DFT results

Formula; Space group; System; Method; Remark; Calculated VBM–CBM gap [eV]
Zr3S2Se2Te2; P-3m1; +2% (0001) biaxial strain, out-of-plane dimension fixed; r²SCAN+D3(BJ); doubtful: the gap is so narrow that the bands may be crossed or inverted; 0.1
In4Sn4BiSb3; Pm; -; HSE; -; 0.0
InScTl2Se4; P2/m; -; HSE; -; 0.0
BaAu2SiS3Se; P1; at the lattice parameters of BaAg2SiS3Se; r²SCAN; -; 0.5
Co4AgCu; Amm2; -; SOGGA; -; 0.0
Ge3Sn4C3; R3m; -; r²SCAN; -; 0.0
Rh3ReAs4; Pm; under biaxial strain of +1% in the (001) plane; HSEsol; -; 0.0
C8H26Al2N4; P-1; under an applied pressure of 1.5 GPa; SCAN+rVV10; -; 4.0